DFT results

| Compound | Symmetry | Method | Remark | Energy of mixing from Ti3Ni2Al and Ti3Ag2Al in the P4/mmm structure [meV/atom] |
|---|---|---|---|---|
| intermetallic Ti₃NiAgAl | No. 139 | HSE06 | doubtful: it includes the strain energy of another functional's geometry | 100.4 |
| intermetallic Ti₆Ni₃AgAl₂ | No. 107 | r²SCAN | doubtful: the cells may be in different spin or electronic states, so their differences needn't come from the stated change | 47.70 |